Computed values

Formula & Symmetry & Theory & net spin moment [μB/atom] \\
\hline
HfFe$_8$Al$_4$ & I4/mmm, no. 139 & r2SCAN & 1.44 \\